Calculated properties

- HgCd3O4 (space group Pmmm, orthorhombic), +3% uniaxial strain along [010], other dimensions held: DFT-PBEsol ΔE vs. the undeformed cell 6.223 meV/atom, uniaxial stress σ (positive in tension) 4.809 GPa
- CaMg2CdO4 (space group Cmmm), -1.5% biaxial strain in the (001) plane: r2SCAN+D3(BJ)-ATM ΔE vs. the undeformed cell 4.880 meV/atom, avg. in-plane stress (+ = tension) -4.588 GPa
- rock-salt ScN (space group Fm-3m): hybrid DFT (HSE06) unit-cell parameter a 4.489 angstrom, ρ_calc 4.330 g/cm3, mean nearest-neighbour (NN) spacing 2.244 angstrom, min. N–1NN distance 2.244 angstrom, longest N bond length in the first coordination shell 2.244 angstrom [observed: a = 4.496 Å (face-centred cubic), density 4.2 g/cm³]
- La2Pd2GeAs (space group P-6m2, hexagonal), at 2 GPa: DFT (r2SCAN) (remark: without LO-TO splitting) top zone-centre optical mode 216 cm⁻¹